Formula & Case & Functional & Remark & Lower limit of log10 of the uptake rate on hydroxylated Si over that on SiO2 (150 °C) & Lower limit of log10 of the uptake rate on hydroxylated Si over that on SiO2 (250 °C) & Lower limit of log10 of the uptake rate on hydroxylated Si over that on SiO2 (350 °C) & Upper limit of log10 of the uptake rate on hydroxylated Si over that on SiO2 (150 °C) & Upper limit of log10 of the uptake rate on hydroxylated Si over that on SiO2 (250 °C) & Upper limit of log10 of the uptake rate on hydroxylated Si over that on SiO2 (350 °C) \\
\hline
Si(100)-(2×1), with one OH and one H on each dimer, and every OH on the same side of the row versus amorphous SiO2 with 4.1 OH per nm² & initial uptake of tricarbonyl(trimethylenemethane)ruthenium with no inhibitor, precursor at 10 Pa & transition-state theory on HSE06-D3(BJ)//r²SCAN+rVV10 (no better than guessing on published processes) & r2SCAN+rVV10 missed its lab check on sticking probabilities; first steps on ideal surfaces, not a film's selectivity; one patch of a glass that a learned potential made; the limits are for a further step that takes 1 s or no time; the reference surface relaxed to a lower form; the slab has a lower form; this approach missed its lab check on selectivity & -5.5 & -6.9 & -7.3 & -4.3 & -1.3 & 1.0 \\